First-principles data

formula	space group	system	functional	remark	result
Ti4BN2	Cmcm	C substituting for N, 1 in 12	r2SCAN	-	substitutional energy 2.01 eV
CSi4 (11-20) surface	R-3m, #166	film 5.2 angstroms in thickness	HSE06	-	DOS within ~0.2 eV of E_F 0.063 states/eV per atom
FePPd (100) surface	P4/nmm, #129	film 10.8 angstroms in thickness	PBEsol+SOC	doubtful	WF 4.99 eV
Ba2AuAs	Fm-3m	-	PBEsol	-	Voigt–Reuss–Hill shear modulus 23.62 GPa; Young's modulus (Voigt–Reuss–Hill average) 59.53 GPa; Poisson's ratio from the Hill-averaged bulk and shear moduli 0.260; longitudinal wave velocity of the polycrystalline aggregate 3.108 km/s; transverse sound velocity v_t of the polycrystalline aggregate 1.770 km/s; Debye temperature Θ_D from the average sound velocity 188.3 K
Cu3O4Sr	Cmmm, #65	Sb_Cu defect (site 1 of 2), 1 of 12 replaced	PBEsol	-	DOS within ~0.4 eV of E_F 0.330 states/eV per atom; spin polarisation near the Fermi level -1.56 %; total spin moment per cell 2.658 μB; maximum spin magnetic moment on a single atom 0.333 μB
Al2LaPt3 (110) surface	Cmcm, #63	film 19.0 angstroms in thickness	r2SCAN	-	WF 3.68 eV
Ti2MoCu	Fm-3m	(110) surface, 4.3 Å film	HSE06	-	WF 4.19 eV
Mg2Cd4Se5Te	Cm	-	PBEsol	-	electron effective mass m* 0.09 m₀
BiOS (100) surface	I4/mmm, #139	film 7.8 angstroms in thickness	r2SCAN	-	valence band maximum below the vacuum level 4.73 eV
Cr4GaNiS8	F-43m, #216	neutral Ni_Cr defect, simulation box of 28 atoms	PBEsol	-	DOS within ~0.4 eV of E_F 0.494 states/eV per atom; spin polarisation near the Fermi level 40.34 %; total spin moment per cell 18.69 μB; maximum spin magnetic moment on a single atom 2.601 μB
GeHfNi	Pnma, #62	-	SG4	-	calculated band gap 0.00 eV
InGaSSe	P3m1	sheet, 4 layers	HSE06+D3	-	electron effective mass m* 0.18 m₀